Compound & Space group & System & Method & Remark & Result \\
\hline
GaAl2B2N5 & Imm2 & (010) surface, 14.3 Å film & HSE06 hybrid DFT & - & theoretical E$_g$^dir 3.123 eV \\
Y$_2$RhSi$_3$ & P6$_3$/mmc, hexagonal & Ta$_{Y}$ defect (next to 12 Si), 1 in 8 & HSE06 hybrid DFT & - & average DOS within approximately ±0.4 eV of the Fermi level 0.243 states/eV per atom \\
HfNbCoSi2 & C2/m & - & DFT (PBEsol) & - & average DOS within approximately ±0.4 eV of the Fermi level 0.589 states/eV per atom \\
Zr$_4$SnC$_2$Sb(11$\bar{2}$0) surface & P$\bar{6}$m2, hexagonal & 8.4 Å film & r2SCAN+SOC & - & average DOS within approximately ±0.2 eV of the Fermi level 0.423 states/eV per atom \\
MnZnFe$_4$O$_8$ & F$\bar{4}$3m, cubic & neutral V$_{Fe}$ defect, 28-atom cell, from the pure elements & HSE06 hybrid DFT & doubtful: it includes the strain energy of another functional's geometry & formation enthalpy 4.8 eV \\
ScCu$_2$O$_4$ & C2/c, monoclinic & Y$_{Sc}$ defect, 1 in 4 & GAM & doubtful: the cells may differ in a second way, such as a distortion that only some of them made, so their differences needn't come from the stated change & average DOS within approximately ±0.4 eV of the Fermi level 0.361 states/eV per atom \\
NaRhS2 & P-3m1 & (10-10) surface, 9.3 Å film & rev-vdW-DF2 & - & electron affinity (EA) 4.8 eV \\
MnP-type MoAs & - & - & DFT (PBEsol) & - & B$_0$ 192 GPa \\